compound	symmetry	case	functional	remark	result
half-Heusler TiPtGe	-	+1.6% biaxial strain in the (001) plane	PBEsol	-	lowest Γ-point phonon frequency excluding acoustic modes (imaginary reported as negative) 192.3 cm⁻¹
CaAl<sub>2</sub>Ga<sub>4</sub>	I4/mmm	on the lattice of CaMg2Ga4	r2SCAN	-	DOS within ~0.2 eV of E<sub>F</sub> 0.422 states/eV per atom
Ta<sub>2</sub>ZnAl	Amm2	+3% biaxial strain in the (001) plane, other dimensions held	HSEsol	-	calculated band-gap energy 0.00 eV
ordered WS<sub>0.75</sub>Se<sub>1.25</sub>	P3m1	+2.4% biaxial strain in the (0001) plane	PET-OMAD-S+D3(BJ) (machine-learned potential)	without LO-TO splitting	highest Γ-point phonon frequency 406 cm⁻¹